Task: estimate the ωB97M-V//ωB97X-D3(BJ) result for the gas-phase dissociative electron attachment e⁻ + Co(CO)2(NO)(NMe3) → Co(CO)2(NMe3)⁻ + NO (remark: not checked against measurements; the double hybrid and the other functionals disagree; spin-contaminated).
Answer: thermochemical threshold at 0 K 1.66 eV

Q: What does rev-vdW-DF2 give for the band of the C-C stretch of CH bonded to two C and Ru (mixed with the bend of CH bonded to two C and Ru; the higher in wavenumber of 2 such; 2 modes per cell) at the reacting site after the step RuCp2 → Ru(C5H5)* + C5H5* on bare Ta(110) surface (1.2 nm² per periodic cell) (remark: such values missed their lab check in r2SCAN+rVV10; the product may have lower forms)?
A: The intensity-weighted centroid of the harmonic frequencies is 1333 cm⁻¹.

Task: estimate the DFT-PBEsol result for the band of the Si-O stretch of O bonded to Hf and Si (mixed with the Hf-O stretch of O bonded to Hf and Si; one mode per cell) at the reacting site after the step O-Hf(C5H5)(NMe2)2* → O-HfH(C5H5)(NMe2)* + MeN=CH2 (earlier: HfCp(NMe2)3 binds at O-H and loses NMe2 as HNMe2) on α-cristobalite SiO2(101) with 4.9 single silanols per nm² (1.6 nm² cell) (remark: such values missed their lab check in r2SCAN+rVV10; the product may have lower forms).
Answer: harmonic vibrational frequency 1025 cm⁻¹

Q: What does optB86b-vdW on r²SCAN geometries give for a lithium substitutional on niobium in niobium diboride (P6/mmm, no. 191) (remark: not checked against measurements)?
A: The dissolution energy of Li with elemental bulk Li and Nb as reference states is 0.25 eV.

Task: estimate the result of a mean-field microkinetic model on optB88-vdW//rev-vdW-DF2 (worse than guessing on published processes) for EtCpRu(DMPD)/O<sub>3</sub>/H<sub>2</sub> thermal ALD of Ru on Ru(10-15) (doses: 10 Pa for 2 s then 100 Pa for 10 s then 100 Pa for 10 s, with 5 s purges, dmpd: 2,4-dimethylpentadienyl) (remark: this model missed its lab check; every site acts as a step edge in the model; the precursor already loosens a ligand as it lands; the model has no sink for the precursor's carbon, so any that stays limits growth; near this end, the cycles swing, perhaps falsely, and their mean is taken).
Answer: onset temperature of the ALD window in a scan from 50 to 400 °C 175 °C

Q: What does collision-limit rate theory on ωB97M-V//ωB97X-D3(BJ) give for the gas-phase ligand exchange CoCl2 + SiH3N(CH3)2 → Co(N(CH3)2)Cl + SiH3Cl (remark: not checked against measurements; no saddle was found, and the real rate may be far lower)?
A: The log10 rate constant (upper bound, cm3 molecule-1 s-1, 100 °C, high-P limit) is -15.4, the log10 rate constant (upper bound, cm3 molecule-1 s-1, 200 °C, high-P limit) is -14.0, the log10 rate constant (upper bound, cm3 molecule-1 s-1, 300 °C, high-P limit) is -13.0 and the log10 rate constant (upper bound, cm3 molecule-1 s-1, 400 °C, high-P limit) is -12.4.

Q: What does transition-state theory on PBEsol with r²SCAN+rVV10's prefactor give for Cu/Os(0001) (single adatom, B step, triangular microfacet) (remark: the same calculation in r2SCAN+rVV10 missed its lab check on barriers)?
A: The hopping rate per path along the step edge, at its foot, at 25 °C is 2300 s⁻¹, the hopping rate per path along the step edge, at its foot, at 100 °C is 140000 s⁻¹, the hopping rate per path along the step edge, at its foot, at 250 °C is 1.5e+07 s⁻¹ and the hopping rate per path along the step edge, at its foot, at 400 °C is 2.1e+08 s⁻¹.

Q: What does r²SCAN+rVV10//rev-vdW-DF2 give for the reaction SiH2Cl2* → SiHCl2* + H* on Co/Si-terminated CoSi(100) precovered with 0.6 iPr-dad per nm² (1.56 nm² cell, iPr-dad: 1,4-diisopropyl-1,4-diazabutadiene) (remark: the same calculation in rev-vdW-DF2 missed its lab check on clean surfaces' barriers; the energy of spin polarization is rev-vdW-DF2's; an adsorbed state may be short-lived; the slab's lower magnetic state isn't used)?
A: The E<sub>a</sub> from the adsorbed reactant is 0.32 eV.

Task: estimate the r²SCAN on HSE06 geometries result for an iridium substitutional on hafnium in monoclinic hafnium(IV) oxide (charge +2, spin 3/2, about C1 symmetry, nucleus: Ir with 6 O at 1.86 to 2.01 Å, part of the defect and with the most spin) (remark: the ground state is unsure).
Answer: net spin within the atom's Voronoi cell 1.539 electrons

Q: What does DFT (LDA) give for Ca-substituted rocksalt BaO (2 Ca_Ba per 16-f.u. cell) (one quasi-random cell, stress-free, space group Fmm2, pseudocubic axes a ≤ b ≤ c, single domain at 0 K and fixed strain) (remark: the same calculation in r2SCAN+rVV10 missed its lab check; a very soft mode makes the permittivity uncertain along one axis; functionals disagree on whether it's polar; the cell is polar, so this may be a frozen ferroelectric's response)?
A: The minimum principal static relative permittivity is 35.9, the intermediate principal static dielectric constant is 180 and the max. principal static k-value is 182.

Task: estimate the hybrid DFT (HSE06) result for an Al vacancy near the interface of Al<sub>0.5</sub>Ga<sub>0.5</sub>N strained in-plane to the GaN(0001) lattice (1.6 Å deep on the Al<sub>0.5</sub>Ga<sub>0.5</sub>N side of interface 1 with Ga-polar (0001) GaN, 4 N neighbours) (remark: one site in one model; the defect moves or rebonds away from this site; this method missed its lab check).
Answer: 14N isotropic hyperfine interaction at the main spin-bearing atom, charge state +2 53.9 MHz

Task: estimate the DFT-PBEsol result for polar orthorhombic (Pca21) ZrO2 with Ga on 6.25% of the cation sites and compensating vacancies on 1.56% of the O sites (clamped to the polar phase's (001) plane at -2% biaxial strain, in its own lowest orientation, one quasi-random Zr30Ga2O63 cell) (remark: not checked against measurements).
Answer: pseudocubic short-axis length 4.940 Å, second-longest pseudocubic lattice parameter 5.142 Å and longest cell edge in the pseudocubic setting 5.267 Å

Q: What does r²SCAN+rVV10 give for titanium-doped ZrO<sub>2</sub> in the polar Pca2_1 phase, Ti on 12.5% of cation sites ((111) film, in-plane biaxial strain +2%, a single quasi-random Zr<sub>28</sub>Ti<sub>4</sub>O<sub>64</sub> configuration, best (lowest) unconstrained path found for reversing P in 32 f.u.) (remark: the polar phase is strongly distorted)?
A: The cell volume per cation at the saddle point is 33.95 Å³ and the calculated energy gap (at the transition state) is 3.54 eV.

Task: estimate the DFT (r2SCAN) result for an O atom (bonded to 1 In, 1 Ga and 1 Zn; 3.11 Å from the defect) at an O vacancy holding two H (charge 0; as two H on metals; the missing O was bonded to 4 Zn; nearest metals Zn at 1.8 Å, Zn at 2.1 Å, Zn at 2.4 Å, Zn at 2.8 Å and Ga at 3.4 Å) in amorphous InGaZnO_x (In/Ga/Zn molar ratio 1/3/6) (remark: such values missed their lab check; a learned potential made the glass).
Answer: ¹⁷O C_Q 3.42 MHz and asymmetry parameter of the nuclear quadrupole interaction 0.27

Q: What does binary-encounter-Bethe (BEB) theory on Hartree-Fock orbitals with an ωB97M-V threshold give for gaseous Co(OMe)2 (name: dimethoxocobalt) (remark: not checked against measurements)?
A: The Maxwellian electron-impact ionization rate coefficient at T<sub>e</sub> = 2 eV is 1.8e-16 m³/s.

Q: What does DFT (r2SCAN) give for self-trapped holes (a peroxide at charge +2) in amorphous In-Ga-Zn oxide (In:Ga:Zn = 2:1:3) (Fermi level at the conduction band minimum, against the perfect film) (remark: a learned potential made the glass; not checked against measurements, and a related check on crystals missed)?
A: The standard deviation over sites of the formation energy at the VBM, charge +2 is 0.29 eV.

Q: What does DFT-PBEsol give for the band of the symmetric N-C stretch of CH3 bonded to N (one mode per cell) at the reacting site after the step SiMe3(NMe2) → SiMe3* + NMe2* on clean (-111) facet of m-ZrO<sub>2</sub> (1.3 nm² per periodic cell) (remark: such values missed their lab check in r2SCAN+rVV10; the product may have lower forms)?
A: The harmonic vibrational frequency is 892 cm⁻¹.

Q: What does DFT-PBEsol give for Ar at the coincidence-site-lattice interface Cu(111)/bcc Ta(110) (area per solute 0.78 nm², surface cell ratio 14:10, relative rotation 10.2°, residual Ta strain 3.1% / -2.7%) (remark: not checked against measurements; an idealized interface, with no sites tried inside the Ta)?
A: The E<sub>seg</sub> at the most favorable segregation site, relative to a substitutional site in bulk Cu (negative if bound) is -0.51 eV.

Q: What does PBEsol on r²SCAN geometries give for vacancy-mediated migration of nickel in gold (Fm-3m, no. 225) (occupying the Au lattice site, associated with a missing Au atom) (remark: the same calculation in r2SCAN missed its lab check on differences between solutes)?
A: The Q with thermal equilibrium vacancies is 1.56 eV and the E<sub>a</sub> for diffusion at constant c<sub>v</sub> is 0.90 eV.

Task: estimate the DFT (r2SCAN) result for an oxygen–nitrogen defect pair (O<sub>S</sub>–N<sub>S</sub>) in molybdenite (moly disulfide) (P6<sub>3</sub>/mmc, no. 194) (2H polytype, at the measured lattice, charge -1, C3v symmetry, local vibrational mode: the highest of 3, shared by the defect's N and O).
Answer: harmonic frequency 696 cm⁻¹, localised-mode wavenumber in the harmonic approximation for ¹⁵N rather than ¹⁴N on the defect's N site 684 cm⁻¹ and harmonic LVM frequency with the defect's ¹⁶O replaced by ¹⁸O 681 cm⁻¹

Q: What does r²SCAN+rVV10//rev-vdW-DF2 give for the reaction AlH(Cp)* → Al(Cp)* + H* on Al-terminated NiAl(100) (remark: the same calculation in rev-vdW-DF2 missed its lab check; an adsorbate's ring lies on the surface, and has nearly left its metal)?
A: The E<sub>a</sub> from the adsorbed reactant is 0.69 eV.

Q: What does HSE06-D3//r²SCAN+rVV10 give for hexafluorobutadiene adsorbed on bare β-Si3N4(0001) (coverage 0.67 per nm², intact) (remark: not checked against measurements; the surface is metastable, as it has a lower form; at best metastable, as a reacted form is lower in r2SCAN+rVV10)?
A: The electronic adsorption energy ΔE<sub>ads</sub>, exothermic negative is -2.98 eV.

Task: estimate the DD-r²SCAN result for a nickel–selenium defect pair (Ni<sub>i</sub>–Se<sub>Si</sub>) in c-elemental silicon (most stable geometry for each charge state).
Answer: double donor level (2+/+) above E<sub>v</sub> 0.36 eV, pressure coefficient of ε(+2/+1) − E<sub>V</sub> -4 meV/GPa and pressure derivative of the (+2/+1) level depth below the conduction-band minimum -13 meV/GPa

Task: estimate the DFT (r2SCAN) result for an In atom (with a share of the trapped electrons; neighbours O at 2.07, 2.08 and 2.32 Å; nearest metal In at 2.79 Å; 3.04 Å from the defect) at interstitial H (charge -1; as a hydroxyl; nearest metals Zn at 2.3 Å, Zn at 2.4 Å, In at 2.8 Å, Zn at 3.0 Å and In at 3.0 Å) in amorphous indium zinc oxide with an atomic In:Zn ratio of 1:2 (remark: a learned potential made the glass; it may ionize in a larger cell; metals trap two of the electrons, and in HSE06 such forms are almost never as stable as charge +1).
Answer: defect-induced increase in the s-electron population of the atom's sphere 0.20